Task: estimate the a study of an altermagnet's splitting in HSE06 (with r²SCAN's k-mesh correction) result for K3Cu3MnF12 (space group C2/c) (remark: from a coarse k-mesh).
Answer: mean altermagnetic splitting in HSE06 0.078 eV

Q: What does a study of an altermagnet's splitting in HSE06 (with r²SCAN's k-mesh correction) give for Mn2SnSeS3 (space group Amm2)?
A: The mean altermagnetic splitting in HSE06 is 0.092 eV.

Q: What does a study of an altermagnet's splitting in HSE06 (with r²SCAN's k-mesh correction) give for MnCN2 (space group Fdd2)?
A: The mean altermagnetic splitting in HSE06 is 0.185 eV.

Q: What does a test of r²SCAN's magnetic order (no splitting calculated) give for K2LiCuF6 (space group Fm-3m)?
A: The mean altermagnetic splitting in HSE06 is 0.000 eV.